DFT results

formula  symmetry  system  theory  remark  result  measured
isolated neutral Ne–Ge atom pair  -  most stable electronic state found, E = 0 for the dissociated atoms  scalar-relativistic LDA  not checked against measurements  E_int at R = 1 Å 47.75 eV; E_int at R = 1.1 Å 28.76 eV; E_int at R = 1.2 Å 17.61 eV; E_int at R = 1.3 Å 10.95 eV; E_int at R = 1.4 Å 6.906 eV; E_int at R = 1.5 Å 4.391 eV  -
tungsten silicide  I4/mmm, tetragonal  -  r2SCAN  -  bulk modulus B 234 GPa  bulk modulus 222 GPa
CaPdIn2  Cmcm  r2SCAN structure, axes a < c < b  LAK + Boltzmann transport with a constant mean free path  not checked against measurements  transverse Lorentz-force magnetoresistance Δρ/ρ (mean over three axes, B × MFP = 100 T nm) 2.6 %; transverse Lorentz-force magnetoresistance Δρ/ρ (mean over three axes, B × MFP = 1000 T nm) 55 %; three-axis-averaged longitudinal orbital magnetoresistance at Bλ = 100 T·nm 0.92 %; three-axis-averaged longitudinal orbital magnetoresistance at Bλ = 1000 T·nm 21 %  -
isolated neutral Ca–Zr atom pair  -  head-on approach along the lowest potential curve found, at the stated c.m. energy  scalar-relativistic Hartree-Fock  not checked against measurements  closest-approach distance at 1000 eV 0.565 Å; closest-approach distance at 3000 eV 0.3867 Å  -
indium gallium zinc oxide  P2/m, monoclinic  sulfur dopant on an oxygen site (SO), cations ordered, O site, first shell of 2 Ga + 2 Zn with mean distance 2.03 Å, m_tot = 1 μB at q = +1 and 0 μB at q = 0, metastable (not lowest-energy) state at q = 0  DD-r2SCAN + one-dimensional multiphonon theory with HSE06 coupling  one charge is never the lowest (negative U); such values missed their lab check badly, and real capture can be far faster  direct multiphonon hole capture cross-section at room temperature, charge state 0 9.4e-17 cm²  -
Al-terminated C15 Al2Y(111) with a flat, clean surface  -  (Y) subsurface layer 1.70 Å below the top layer as cut, p(1×1) cell  r2SCAN  not checked against measurements  fraction of electrons undergoing interband reflection 0.15  -
P in place of one Mo atom 1.2 Å below the Si-terminated hexagonal MoSi2(10-11) surface  -  P relaxes off the site  RPBE on rescaled rev-vdW-DF2 geometries  the same calculation in rev-vdW-DF2 missed its lab check on pure metals; a host atom moved far off its site  formation energy of substitutional P at the Mo site relative to PH3(g) − 3/2 H2(g) and Mo(s) 1.74 eV; energy of the impurity at this site relative to the same kind of site 4.6 Å deep (negative means more stable here) -2.62 eV  -
reaction Ti(CH3)2Cp2(g) + 2 SiCl4(g) + 8 H2(g) → TiSi2(s) + 6 C2H4(g) + 8 HCl(g)  -  -  rev-vdW-DF2  this method missed its lab check, putting depositions too far uphill  ZPE-uncorrected reaction energy (electronic energies only) 6.91 eV; Δ_rG at 200 °C, p_i = 1 bar for every gas 4.30 eV; Δ_rG at 300 °C, p_i = 1 bar for every gas 3.66 eV; Δ_rG at 400 °C, p_i = 1 bar for every gas 3.05 eV  -
the gas-phase dissociation InI3⁺ → InI2 + I⁺  -  -  ωB97M-V//ωB97X-D3(BJ)  not checked against measurements  ΔE_diss(0 K) 3.57 eV  -
copper  Fm-3m, cubic  Cu vacancy at the unstable stacking fault for 1/6[11-2](111) slip  PBEsol on r2SCAN geometries  not checked against measurements  segregation energy at the site closest to the fault plane (negative = bound) -0.058 eV  -
homogeneous gas reaction in which HfI4 and AlH3 swap ligands to yield HfHI3 and AlH2I  -  -  ωB97X-D3(BJ)  -  entropy of reaction at 298 K and 1 bar 37.3 J/(mol K); change in zero-point energy on reaction 2.8 kJ mol⁻¹  -
Si(100)-(2×1):H with one H on each dimer atom  -  etch step (*Si)2(*SiH)SiF + H2O(g) → (*Si)2SiF(OH) + *SiH2 (H2O breaking the Si-Si dimer bond), 1.18 nm² surface cell  r2SCAN+rVV10  -  zero-point correction to the activation barrier from the adsorbed state -0.04 eV; zero-point energy correction to the transition-state energy, relative to the separated reactants 0.03 eV; zero-point correction to the adsorption energy before reaction 0.07 eV; ΔZPE of reaction (separated reactants → product) 0.01 eV  -
β-Si3N4(0001) surface with 6.0 NH2/nm² and 6.0 NH/nm²  -  reaction N-H* + Ru(EtCp)2 → N-Ru(EtCp)* + EtCpH (first ligand exchange), 1.50 nm² surface cell  ωB97M-V//r2SCAN+rVV10  not checked against measurements  binding energy before reaction (negative if bound) -0.79 eV; E(separated products) − E(separated reactants) 2.11 eV; reaction energy for the lowest-energy site found, between separated reactants and separated products 2.03 eV; energy of the adsorbed products relative to the separated reactants, before desorption 1.77 eV; desorption energy of the gaseous product 0.34 eV  -
a-MoO3 with 4.1 OH/nm² (Mo native oxide model)  -  inhibitor layer of pyridine (bound by pyridine → C5H4N* + H*), 1.46 nm² supercell  HSE06-D3(BJ)//r2SCAN+rVV10  r2SCAN+rVV10 missed its lab check on layers' densities and losses; its electronic state is in doubt; not fully relaxed; one more molecule would fit; one patch of a glass that a learned potential made; sensitive to the site; some protons have moved; this layer may not form  coverage-dependent reaction energy per added molecule (1.4 to 2 molecules per nm²) -1.45 eV; coverage-dependent reaction energy per added molecule (2 to 2.7 molecules per nm²) -0.45 eV  -
gas-phase reaction YI3 + H2O → YI2(OH) + HI  -  -  transition-state theory on PBE0-D3(BJ)  not checked against measurements; the saddle lies below the separated products; the reactants first form a complex; the barrier from the reactants' complex may be much higher  base-10 logarithm of the per-molecule reaction rate in s⁻¹ at 200 °C and p(co-reactant) = 100 Pa 4.0; base-10 logarithm of the per-molecule reaction rate in s⁻¹ at 300 °C and p(co-reactant) = 100 Pa 4.6; base-10 logarithm of the per-molecule reaction rate in s⁻¹ at 400 °C and p(co-reactant) = 100 Pa 4.9  -
amorphous phase of In-Ga-Zn-O with 4:2:3 cation stoichiometry  -  O atom (bonded to 2 Ga and 1 Zn; 3.22 Å from the defect) at interstitial H (charge -1; as a hydroxyl; nearest metals Zn at 2.5 Å, Zn at 2.5 Å, In at 2.6 Å, In at 2.9 Å and In at 3.0 Å)  HSE06 on r2SCAN geometries  such values missed their lab check; a learned potential made the glass; it may ionize in a larger cell; metals trap two of the electrons, and in HSE06 such forms are almost never as stable as charge +1  ¹⁷O quadrupole coupling constant (C_Q) 5.93 MHz  -